DFT results

HSE06@PBE predicts that a two-dimensional structure of Bi2InSbTe3Se3 (Cm) (1 ML) has a computed band gap of 1.21 eV.
PBEsol+D3(BJ) gives a (010) slab of Ga2AlAs2Sb (Imm2) (slab thickness = 4.1 Å) an ionization potential of 4.99 eV.